A surface Hf atom (bonded to 6 O and H; 3.0 Å below the adsorbate-free surface's top heavy atom) beside intact adsorbed SiH3Cl on HfO₂ (amorphous, 6.7 surface OH per nm²) (surface concentration Γ = 0.84 nm⁻²) was studied in HSE06 ΔSCF on r²SCAN+rVV10 geometries (remark: its lab check passed, but had no case like this; one small patch, and a learned potential made the glass; at best metastable, as a reacted form is lower; less sure for a transition metal in a compound), where its E_B(Hf 4f7/2) − E_B(substrate Hf 4f7/2) equals 0.29 eV.